First-principles data

When rock-salt YSb (r2SCAN structure) is calculated with r2SCAN + Boltzmann transport with a constant mean free path (remark: not checked against measurements; without dispersion, so weakly bound layers or chains may lie too far apart), the [ρ(B) − ρ(0)]/ρ(0) (orbital, B ⊥ J, mean of three axes, Bλ = 100 T nm) is 1.8 %, the [ρ(B) − ρ(0)]/ρ(0) (orbital, B ⊥ J, mean of three axes, Bλ = 1000 T nm) is 100 %, the longitudinal orbital MR ratio [ρ(B) − ρ(0)]/ρ(0) at Bℓ = 100 T nm, three-axis mean is 0.12 % and the longitudinal orbital MR ratio [ρ(B) − ρ(0)]/ρ(0) at Bℓ = 1000 T nm, three-axis mean is 1.7 %.
We ran PBE0-D3(BJ) on gaseous Mo(NEt2)6 (remark: a species has a lower, rearranged form) and found that its smallest Mo-N interatomic distance, central atom to ligand is 2.036 Å, its longest Mo–N distance from central atom to ligand is 2.051 Å, its intrinsic atomic orbital (IAO) charge of the central Mo atom is 1.50 e and its Bader partial charge on the Mo centre is 2.43 e.
We ran r2SCAN on Ca-substituted polar orthorhombic ZrO2 with Ca on 3.12% of cation sites and 1.56% of the O sites vacant to compensate it ((111) film at -1% biaxial strain, one quasi-random Zr31CaO63 cell) (remark: not checked against measurements) and found that its a-axis lattice parameter is 5.265 Å, its unit-cell parameter b is 5.061 Å and its lattice constant c is 5.101 Å.
We ran r2SCAN+rVV10 on amorphous Al2O3 with 7.2 F per nm², with adsorbed NO (coverage 0.90 per nm², intact) (remark: one small patch, and a learned potential made the glass; the surface is metastable, as it has a lower form) and found that its shortest bond length between an N atom of the adsorbate and an Al atom of the surface is 2.22 Å and its largest N-O bond length change upon adsorption is -0.008 Å.
We ran r2SCAN+rVV10 on Sr single atom on suspended monolayer h-BN containing a four-atom vacancy cluster (B + 3 nearest neighbours) (where it lands, in a periodic sheet of 68 atoms) and found that its highest occupied level relative to vacuum on the atom side is -2.55 eV and its LUMO level, with the atom-side vacuum level as zero is -1.99 eV.
When the homogeneous gas reaction MoO2F2 + H2 → MoH(O)(OH)F2 (addition route) is calculated with PBE0-D3(BJ)//ωB97X-D3(BJ) (remark: not checked against measurements), the activation enthalpy at 298 K relative to the separated reactants on the singlet surface is 146.9 kJ/mol.
We ran r2SCAN + T-matrix and Boltzmann transport on O at an interstitial site in zinc-blende BP (neutral) (remark: this method missed its lab check; rough, as an atom is too loosely held to be harmonic) and found that its lattice thermal conductivity κL (300 K, 1e17 defects/cm³) is 472 W m⁻¹ K⁻¹, its lattice thermal conductivity (LTC) with 1 × 10^18 defects/cm^3 at T = 300 K is 462 W m⁻¹ K⁻¹, its κph (T = 300 K, n_def = 1 × 10¹⁹ cm⁻³) is 402 W m⁻¹ K⁻¹, its lattice thermal conductivity at 300 K for a defect concentration of 1 × 10²⁰ cm⁻³ is 239 W m⁻¹ K⁻¹ and its kL (300 K, defect conc. 1e21 cm⁻³) is 85.4 W m⁻¹ K⁻¹.
When the reaction CHCHCHCHCCH* → CHCHCH* + CHCCH* on Si-terminated PtSi(011) (axes b < a < c) is calculated with optB88-vdW//rev-vdW-DF2 (remark: not checked against measurements), the surface reaction energy ΔE, each adsorbate in its own cell is 0.13 eV.
When the asymmetric 55° grain boundary (-11 7 4 1)/(-3 4 -1 -6) in hcp Ru is calculated with PBEsol + Landauer transport (remark: the same calculation in r2SCAN missed its lab check), the RA product is 0.836 fΩ m², the mean electron reflectance with the (-11 7 4 1) grain as the incident side is 53.3 %, the mean electron reflectance with the (-3 4 -1 -6) grain as the incident side is 60.6 % and the Landauer–Büttiker conductance per unit area is 0.6815 ×10¹⁵ S/m².
We ran transition-state theory on CCSD(T)//PBE0-D3(BJ) on the gas-phase reaction Se(NMe2)2 → SeH(NMe2) + MeN=CH2 (remark: not checked against measurements) and found that its log10(k∞/s⁻¹) at 200 °C is -7.4, its log10(k∞/s⁻¹) at 300 °C is -3.7 and its log10(k∞/s⁻¹) at 400 °C is -1.0.
When the gas-phase ion-pair formation e⁻ + SiCpCl3 → SiCpCl2⁺ + Cl⁻ + e⁻ is calculated with ωB97M-V//ωB97X-D3(BJ) (remark: not checked against measurements), the thermodynamic threshold energy at 0 K is 7.62 eV.
We ran LDA on La/N co-doped SrHfO3 perovskite (1 La replacing Sr and 1 N replacing O per 8 f.u.) (lowest arrangement found, stress-free, space group Pm, pseudocubic axes a ≤ b ≤ c, single domain at 0 K and fixed strain) (remark: the same calculation in r2SCAN+rVV10 missed its lab check) and found that its mean zero-frequency dielectric permittivity ε(0) is 30.0, its εa(0) is 29.5, its static κ along the b axis is 29.0 and its static dielectric tensor component εcc is 31.5.